Calculated properties

Calculations on Gd3Ru (Pnma, orthorhombic) with r2SCAN meta-GGA yield a formation enthalpy of -0.2 eV/atom. With r2SCAN+rVV10, we obtain for PtAl2I8 (C2/m, monoclinic) a formation enthalpy of -0.6 eV/atom.